Calculations on the initial uptake of MoCl5 after the inhibitor tris(dimethylamino)(methyl)silane (100 Pa; a full layer wherever it stays) on clean Mo(110) vs. a-Si3N4 bearing 4.3 NH2/nm² and 4.3 NH/nm² (p_precursor = 10 Pa) with transition-state theory on optB88-vdW//r²SCAN+rVV10 (no better than guessing on published processes) (remark: r2SCAN+rVV10 missed its lab check on sticking probabilities; first steps on ideal surfaces, not a film's selectivity; one patch of a glass that a learned potential made; the slab has a lower form; this approach missed its lab check on selectivity; uptake on Mo(110) may be too high; uptake on Si3N4 may be too high) yield a log10 of the relative uptake rate on Mo(110) versus Si3N4 at 250 °C of 0.0.